r²SCAN+rVV10 predicts that an α-NaVO₃(010) slab has a surface formation energy of 0.50 J m⁻².